DFT results

We ran r2SCAN+rVV10 on amorphous Ga-Ge-Zn-O (cation ratio Ga:Ge:Zn = 43:30:27) (remark: a learned potential made the glass) and found that its electronic dielectric constant is 3.52 and its static dielectric constant is 11.3.
We ran r2SCAN+rVV10 on amorphous gallium-germanium-selenium (26 at.% Ga, 40 at.% Ge and 34 at.% Se) (remark: a learned potential made the glass) and found that its specific heat capacity in the harmonic approximation at 500 K is 0.330 J g⁻¹ K⁻¹ and its specific heat capacity in the harmonic approximation at 600 K is 0.332 J g⁻¹ K⁻¹.
When amorphous Ge24Se60S16 is calculated with r2SCAN+rVV10 (remark: a learned potential made the glass; this method failed its lab check; its conductivities tend to be low), the κ$_{AF}$ at 300 K is 0.132 W/m-K and the coefficient of thermal diffusivity at 300 K is 0.105 mm²/s.
When amorphous Hf-Al-Ta-O (cation ratio Hf:Al:Ta = 50:37:13) is calculated with r2SCAN+rVV10 (remark: a learned potential made the glass), the density ρ is 7.52 g/cc.
When amorphous Ta-doped HfO$_{2}$ (20 cation % Ta) is calculated with r2SCAN+rVV10 (remark: a learned potential made the glass), the mean Born charge of Hf is 5.05 e, the mean Born charge of O is -2.49 e and the mean Born charge of Ta is 5.96 e.
We ran r2SCAN on the point defect $\mathrm{Mo_{Ge}}$ in amorphous GeO$_{2}$ (site-to-site average) (remark: the same calculation in HSE06 failed its lab check; a learned potential made the glass) and found that its trap level E$_{t}$ − E$_{v}$ (+2/+1) is 1.35 eV, its trap level E$_{t}$ − E$_{v}$ (+1/0) is 2.87 eV and its trap level E$_{t}$ − E$_{v}$ (0/-1) is 3.93 eV.
When amorphous La-Si-O (cation ratio La:Si = 73:27) is calculated with r2SCAN (remark: a learned potential made the glass), the static dielectric constant is 19.112.
When amorphous Si$_{32.5}$B$_{1.7}$O$_{62.5}$N$_{3.3}$ is calculated with r2SCAN+rVV10 (remark: a learned potential made the glass; the cells have voids), the specific heat capacity in the harmonic approximation at 100 K is 0.253 J g⁻¹ K⁻¹, the specific heat capacity in the harmonic approximation at 150 K is 0.403 J g⁻¹ K⁻¹, the specific heat capacity in the harmonic approximation at 200 K is 0.531 J g⁻¹ K⁻¹, the specific heat capacity in the harmonic approximation at 250 K is 0.641 J g⁻¹ K⁻¹, the specific heat capacity in the harmonic approximation at 300 K is 0.734 J g⁻¹ K⁻¹ and the specific heat capacity in the harmonic approximation at 400 K is 0.877 J g⁻¹ K⁻¹.
When amorphous Si-Al-O (cation ratio Si:Al = 63:37) is calculated with r2SCAN+rVV10 (remark: a learned potential made the glass), the mean Born charge of Al is 2.65 e, the mean Born charge of O is -1.64 e and the mean Born charge of Si is 3.16 e.
We ran r2SCAN with HSE06's shift on amorphous antimony-tellurium (53 at.% Sb and 47 at.% Te) (remark: a learned potential made the glass; this method failed a lab check: Tauc gap, between like materials) and found that its calculated Tauc optical gap is 0.445 eV.
We ran r2SCAN+rVV10 on amorphous Si-Al-P-Mg-O (cation ratio Si:Al:P:Mg = 62:18:13:7) (remark: a learned potential made the glass; this method failed its lab check; its conductivities tend to be low) and found that its κ$_{AF}$ at 300 K is 0.892 W/m-K and its coefficient of thermal diffusivity at 300 K is 0.510 mm²/s.
We ran r2SCAN+rVV10 on amorphous Hf-Ti-Sc-O (cation ratio Hf:Ti:Sc = 35:34:31) (remark: a learned potential made the glass) and found that its minimum thermal conductivity at 300 K (Cahill-Pohl model) is 1.1 W/m-K, its high-temperature amorphous limit of thermal conductivity (Cahill–Pohl) is 1.2 W/m-K, its longitudinal sound velocity is 5.64 km s⁻¹ and its transverse sound velocity is 2.90 km s⁻¹.